Calculations on Si₂H₆* on Cl-precovered Ru(0001), 5.9 Cl nm⁻² (surface cell area 1.02 nm²) with rev-vdW-DF2 (remark: an adsorbate has partly split; it may split as it lands) yield a net QTAIM charge on the adsorbate of 0.58 e, a ΔΦ_ads of 0.27 eV and an upper end of the adsorbate's harmonic vibrational spectrum of 2167 1/cm.
Calculations on a Mo interstitial in niobium disilicide [No. 180] with PBEsol on r2SCAN geometries (remark: not checked against measurements) yield a Mo defect formation energy (reference: elemental bulk Mo) of 4.74 eV.
With harmonic transition-state theory on RPBE//rev-vdW-DF2, we obtain for the reaction Ti(CH3)2Cp2* → Ti(CH2)(CH3)Cp2* + H* on Si/Ti-terminated C54-TiSi2(131) (axes a < b < c) (remark: the barrier may be too low, as DFT didn't follow the whole path) a log10 of the rate constant of the forward reaction in s⁻¹ at 200 °C of 1.7, a log10 of the rate constant of the forward reaction in s⁻¹ at 300 °C of 3.3, a log10 of the rate constant of the forward reaction in s⁻¹ at 400 °C of 4.5 and a log10 of the reaction probability per gas-surface collision at 300 °C of -11.1.
Calculations on one triplet O2 molecule in MgAl₂O₄ in non-crystalline form (saddle point at a single cell's diffusion bottleneck, whose center is 1.05 Å from the closest atom of the guest-free glass, closest contact d(O–Al) = 2.02 Å) with r2SCAN+rVV10 (remark: a learned potential made the glass; bonds of the glass change; the search can miss sites where the gas takes an electron or reacts; for the intact gas, which may also react with the glass; what the saddle joins is unconfirmed; the gas is partly an ion, which semilocal DFT favours; some of the gas's spin passes to the glass; another electronic state may be lower; a lower path may be missing; the top is approximate, as no saddle converged) yield a q_Bader(molecule) of -0.79 e, a proportion of the isolated molecule's spin that remains localised on it of 0.61, an intramolecular bond length of 1.328 angstrom, a maximum displacement magnitude among the glass matrix atoms of 1.28 angstrom and a glass-network distortion energy ΔE_dist of 2.89 eV.
With ωB97M-V//r2SCAN+rVV10, we obtain for the reaction Hf* + 4 F* + 3 H2(g) → Hf vacancy + HfH3F(g) + 3 HF(g) at a top Hf atom (originally bonded to 6 F) on HfF₄(1̄11) facet (1.78 nm² surface cell) (remark: r2SCAN+rVV10 missed its lab check on which materials etch) an overall reaction energy, normalised to the number of atoms removed of 9.49 eV.
Calculations on a near-interface V_N–H defect in the Al₂O₃/GaN(0001) stack (1.5 Å into the GaN from its (0001) gallium-face interface with Al₂O₃ (interface 1)) with DFT-HSE06 (remark: one site in one model; the passivant doesn't stay bonded at the defect; its depth differs with its charge) yield a net spin polarization N↑ − N↓ in charge state +3 of 1 μ_B, a length of the shortest bond formed by the H atom, with O, charge state +3 of 0.967 angstrom, an IAO partial charge on H (charge state +3) of 0.40 e and a highest Hirshfeld atomic spin density, on Ga, q = +3 of 0.33 μ_B.
With DFT-HSE06, we obtain for Sc on Al's site in α-Al2O3 [R-3c] (charge -1, spin 1/2, about C1 symmetry, nucleus: O with 3 Al at 1.81 to 1.95 Å and 1 Sc at 2.19 Å, 2.19 Å from the atom with the most spin, the 3rd highest in isotropic coupling's size of 3 such) a ¹⁷O A_iso of -6.03 MHz, an electron–nuclear dipolar coupling constant T for ¹⁷O (A∥ = A_iso + 2T) of -1.43 MHz, a ¹⁷O quadrupole coupling constant of 2.94 MHz, an electric field gradient asymmetry parameter of 0.71, an atomic spin population (Voronoi partitioning) of 0.018 electrons and an integrated s spin density inside the atomic PAW sphere of 0.001 electrons.
With harmonic transition-state theory on RPBE//rev-vdW-DF2, we obtain for the reaction Rh(CH2CHCHCH2)(Cp)* → Rh(CH2CHCHCH)(Cp)* + H* on Rh(111) precovered with 12.7 H per nm² (surface cell area 1.57 nm²) (remark: may be too fast, as any rise to the separated fragments isn't counted) a log10 of the probability of reaction per impinging gas molecule at 300 °C, provided the layer does not block it of -20.0.
With HSE06 on r2SCAN geometries, we obtain for an In atom (bonded to 6 O at 2.03 to 2.23 Å) in amorphous In-Ga oxide (In:Ga = 1:1) (defect-free, quenched sample 7) (remark: such values missed their lab check, which had only other elements; a learned potential made the glass; the sign means little, as η is near 1) a C_Q(¹¹⁵In) of 122 MHz.
Calculations on an O atom (neighbours Zn at 1.96 Å (which has 4 O), In at 2.09 Å (4 O), In at 2.15 Å (5 O), Zn at 2.26 Å (4 O); 3.34 Å from the defect) at an O vacancy holding two H (charge 0; as two H on metals; the missing O was bonded to 1 In, 1 Ga and 1 Zn; nearest metals Ga at 1.7 Å, Zn at 2.0 Å, In at 2.6 Å, Zn at 3.0 Å and In at 3.6 Å) in underdense amorphous InGaZnO₄ of density 5.24 g/cm³ with HSE06 ΔSCF on r2SCAN geometries (remark: not checked against measurements; a learned potential made the glass; includes a lasting rearrangement of the glass) yield an O 1s core-level shift (CLS) from the mean O binding energy in the pristine film of 0.38 eV.
With DFT-r2SCAN, we obtain for the MnP-type NiSi (101) twin boundary with Mn in place of Ni (solute coverage 0.99 atoms/nm²) (remark: a lower structure may exist; the solute's site lies off the boundary plane) a smallest distance between an manganese atom and any silicon atom of 2.39 angstrom, a smallest distance between an manganese atom and any nickel atom of 2.56 angstrom, a q_Bader(Mn solute) of 0.66 e, an additional expansion perpendicular to the boundary plane vs. the clean boundary of 0.09 angstrom and a magnetic moment of the Mn solute of 3.43 μ_B.
Calculations on a Cl interstitial in AuAl [No. 11] (with one Au atom displaced from its lattice site, β = 92°) with DFT-r2SCAN (remark: may depend on the cell's size) yield a distance of the Cl defect from the nearest ideal Au lattice position of 0.96 angstrom.